N at 3.5 atoms per nm² sandwiched between hcp Ru(0001) leads, listed in order from bottom to top, close-packed rows aligned in plane; DFT (r2SCAN) (remark: an idealized interface); net Bader charge of the N normalized to interface area -3.9 e/nm²